Computed values

According to DFT-PBEsol, wz-Al0.67Sc0.33N with a cation-site La concentration of 4.17% (σ = 0, Al30Sc16La2N48 SQS (one configuration), homogeneous P reversal, wurtzite → h-BN-like → inverted wurtzite) (remark: the same calculation in r2SCAN+rVV10 missed its lab check; real films switch at far lower fields) has an ideal coercive field from the steepest point of the switching energy profile, forward of 11.4 MV/cm and a backward-switching intrinsic Ec, from the steepest gradient of the energy–polarization path of 12.6 MV/cm. According to DFT (LDA), wz-Al0.83Sc0.17N with a cation-site La concentration of 12.5% (σ = 0, Al34Sc8La6N48 SQS (one configuration), homogeneous P reversal, wurtzite → h-BN-like → inverted wurtzite) (remark: the same calculation in r2SCAN+rVV10 missed its lab check; real films switch at far lower fields) has an ideal coercive field from the steepest point of the switching energy profile, forward of 20.6 MV/cm and a backward-switching intrinsic Ec, from the steepest gradient of the energy–polarization path of 25.1 MV/cm. At the r²SCAN+rVV10 level, polar o-phase (Pca21) Hf0.25Zr0.75O2 containing uncompensated O vacancies at a site concentration of 1.56% (fully relaxed, one Zr24Hf8O63 SQS, uniform shift-across (SA) switching path through Pbcm, O passing through the cation planes) (remark: this method missed its lab check; real films switch at far lower fields) shows an ideal coercive field from the steepest point of the switching energy profile, forward of 14.0 MV/cm and a backward-switching intrinsic Ec, from the steepest gradient of the energy–polarization path of 14.0 MV/cm. At the DFT-r2SCAN level, Hf0.5Zr0.5O2 (polar orthorhombic Pca2₁) doped with Sc on 6.25% of the cation sublattice and charge-balanced by vacancies on 1.56% of O sites ((001) film, -3% biaxial strain, Hf15Zr15Sc2O63 SQS cell, homogeneous polarization switching via Pbcm with O crossing the cation planes) (remark: the same calculation in r2SCAN+rVV10 missed its lab check; real films switch at far lower fields) shows an ideal coercive field from the steepest point of the switching energy profile, forward of 19.4 MV/cm and a backward-switching intrinsic Ec, from the steepest gradient of the energy–polarization path of 18.8 MV/cm. According to r²SCAN+rVV10, Sc- and Ta-codoped o-HfO2 (Pca2₁), Sc at 3.12% and Ta at 3.12% of the cation sublattice (mechanically free, single SQS configuration Hf30ScTaO64, uniform polarization flip, spacer layers turn polar and polar layers turn into spacers) (remark: this method missed its lab check; real films switch at far lower fields) has an ideal coercive field from the steepest point of the switching energy profile, forward of 16.3 MV/cm and a backward-switching intrinsic Ec, from the steepest gradient of the energy–polarization path of 16.2 MV/cm. At the DFT-PBEsol level, La- and Nb-codoped o-HfO2 (Pca2₁), La at 3.12% and Nb at 3.12% of the cation sublattice (zero stress, one Hf30LaNbO64 SQS supercell, coherent switching path through the t-phase) (remark: the same calculation in r2SCAN+rVV10 missed its lab check; real films switch at far lower fields) shows an ideal coercive field from the steepest point of the switching energy profile, forward of 16.0 MV/cm and a backward-switching intrinsic Ec, from the steepest gradient of the energy–polarization path of 15.4 MV/cm. At the r²SCAN+rVV10 level, polar orthorhombic (Pca21) HfO2 with Ti on 9.38% of the cation sites (stress-free, one quasi-random Hf29Ti3O64 cell, uniform polarization reversal through the tetragonal structure) (remark: this method missed its lab check; the tetragonal structure is distorted; real films switch at far lower fields) shows an ideal coercive field from the steepest point of the switching energy profile, forward of 11.7 MV/cm and a backward-switching intrinsic Ec, from the steepest gradient of the energy–polarization path of 19.1 MV/cm. At the DFT-r2SCAN level, wz-GaN with a cation-site B concentration of 12.5% (σ = 0, Ga42B6N48 SQS (one configuration), homogeneous P reversal, wurtzite → h-BN-like → inverted wurtzite) (remark: the same calculation in r2SCAN+rVV10 missed its lab check; real films switch at far lower fields) shows an ideal coercive field from the steepest point of the switching energy profile, forward of 35.9 MV/cm and a backward-switching intrinsic Ec, from the steepest gradient of the energy–polarization path of 35.9 MV/cm.